Computed values

Cu(111) (bare) versus β-phase Si3N4(0001) terminated by OH at 6.0 per nm² and NH at 6.0 per nm², initial uptake of HfCl4 after the inhibitor acetic acid (100 Pa; a layer with a one-molecule gap in each cell wherever it stays), partial pressure of the precursor: 10 Pa
functional: transition-state theory on rev-vdW-DF2//r2SCAN+rVV10 (no better than guessing on published processes)
remark: this method missed its lab check on sticking probabilities; first steps on ideal surfaces, not a film's selectivity; the slab has a lower form; this approach missed its lab check on selectivity; uptake on Cu(111) is rough; uptake on hydroxylated Si3N4 may be too low
log10 of the uptake rate on Cu(111) over that on hydroxylated Si3N4 at 250 °C: 8.4